Calculated properties

Task: estimate the PBEsol result for the band of the rock of BH2 bonded to two Si (mixed with the twist of BH2 bonded to two Si; one mode per cell) at the reacting site after the step B2H6(g) → BH3* + BH3(g) (at the two atoms of one dimer (bare Si and bare Si)) on otherwise H-passivated Si(001)-(2×1) surface (A_cell = 2.4 nm²) (remark: not checked against measurements; the product may have lower forms; rough, from few k-points).
Answer: sum of the two in-plane components of the infrared intensity per cell 110 km/mol

Task: estimate the r²SCAN+rVV10 result for the band of the antisymmetric N-C stretch of CH3 bonded to N (mixed with the rock of CH3 bonded to N; skeletal bend at Si bonded to two C, N and O; one mode per cell) at the reacting site after the step O-H* + SiMe2(NMe2)2 → O-SiMe2(NMe2)* + HNMe2 on HfO₂(1̄11) (monoclinic, hydroxylated, terminal OH 2.3/nm², bridging OH 2.3/nm²) (A_cell = 1.3 nm²) (remark: not checked against measurements; the product may have lower forms).
Answer: infrared intensity I⊥ (per cell, field perpendicular to the surface plane) 0.6 km/mol

Task: estimate the PBEsol result for the band of the scissor of NH2 bonded to Al (the higher in wavenumber of 2 such; 2 modes per cell) on NH₂/NH₃-terminated AlN(0001) (3:1 ratio, all surface Al atoms capped) (A_cell = 1.0 nm²) (remark: not checked against measurements; the slab has an unscreened polarization field; rough, from few k-points).
Answer: sum of the two in-plane components of the infrared intensity per cell 44 km/mol

Task: estimate the rev-vdW-DF2 result for the band of the N-H stretch of hydrogen-bonded NH2 bonded to two Si (the lower in wavenumber of 2 such; one mode per cell) at the reacting site after the step N-H* + MoF6 → N-MoF5* + HF on β-Si3N4(0001) with 6.0 NH2 and 6.0 NH per nm² (1.5 nm² cell) (remark: not checked against measurements; the product may have lower forms).
Answer: infrared intensity I⊥ (per cell, field perpendicular to the surface plane) 3.9 km/mol

Task: estimate the PBEsol result for the band of the O-C stretch of CH3 bonded to O (mixed with the skeletal bend at Si bonded to C and three O; Si-O stretch of O bonded to C and Si; the higher in wavenumber of 2 such; one mode per cell) at the reacting site after the step O-H* + SiPh(OMe)3 → O-SiPh(OMe)2* + MeOH on amorphous SiO2 with 4.1 OH per nm² (1.5 nm² cell) (remark: not checked against measurements; one small patch, and a learned potential made the glass; the product may have lower forms; rough, from few k-points).
Answer: sum of the two in-plane components of the infrared intensity per cell 180 km/mol

Q: What does PBEsol give for the band of the rock of CH3 bonded to O (6 modes per cell) at the reacting site after the step O-H* + Hf(OMe)4 → O-Hf(OMe)3* + MeOH on hydroxylated α-Al2O3(0001), with 15.3 bridging OH per nm² (1.4 nm² cell) (remark: not checked against measurements; the product may have lower forms; rough, from few k-points)?
A: The sum of the two in-plane components of the infrared intensity per cell is 180 km/mol.

Task: estimate the r²SCAN+rVV10 result for the band of the in-plane vibration of H bonded to three Ru (the lower in wavenumber of 2 such; one mode per cell) at the reacting site after the step H2O → OH* + H* (H2O dissociates at a bond to H) on bare Ru(0001) surface (A_cell = 1.0 nm²) (remark: not checked against measurements; the product may have lower forms).
Answer: infrared intensity I⊥ (per cell, field perpendicular to the surface plane) 0.0 km/mol

Q: What does PBEsol give for the band of the rock of CH3 bonded to N (the 3rd highest in wavenumber of 3 such; 6 modes per cell) at the reacting site after the step Ge-H* + Hf(NMe2)4 → Ge-Hf(NMe2)3* + HNMe2 on H-passivated Ge(100)-2×1 surface made up of H–Ge–Ge–H dimers (A_cell = 1.3 nm²) (remark: not checked against measurements; the product may have lower forms; rough, from few k-points)?
A: The sum of the two in-plane components of the infrared intensity per cell is 12 km/mol.